Simulation summary

In2CrF6 (P-1, triclinic) by r²SCAN+U -> elastic constant (C24) -2.2 GPa, elastic constant (C25) -9.7 GPa, elastic constant (C26) -4.6 GPa, elastic constant (C34) 4.8 GPa, elastic constant (C35) 1.3 GPa, elastic constant (C36) -2.7 GPa
Sc2MgNbC (P4/mmm, tetragonal) by r²SCAN -> mean Bader basin volume (Sc) 12.9 Å³, mean Bader basin volume (Mg) 14.2 Å³, mean Bader basin volume (Nb) 34.3 Å³, mean Bader basin volume (C) 16.5 Å³